DFT results

rhombohedral barium bismuthate (R-3); DFT (r2SCAN); hole mass in the heaviest direction: 0.71 mₑ; holes' distance to the next band at their edge: 1.83 eV; electrons' least distance to the next band, among the states near their edge: 4.19 eV; holes' least distance to the next band, among the states near their edge: 1.43 eV
CaMg2Sb2 (P-3m1); r2SCAN, of the electrons alone, at long wavelengths; birefringence: 0.063; refractive index: 2.984
molybdenum(VI) oxide (P31c); DFT (r2SCAN); electronic permittivity: 4.80; lowest optical vibration at Γ: 59 cm⁻¹; highest vibration at Γ, with the longitudinal shift: 1013 cm⁻¹; mean frequency of the polar vibrations: 151 cm⁻¹ [lab value: MoO3 (Pnma): electronic permittivity = 5.7]
Sr-Mg compound SrMg4 (I4/mmm); DFT (r2SCAN); share of sunlight that a flat surface absorbs: 23 %; plasmonic quality −ε1/ε2 at 350 nm: 1.88; reflectance at 350 nm: 72 %; transmittance of daylight through a film 10 nm thick: 31 %; contrast of the reflectance between polarisations at 350 nm: 1 points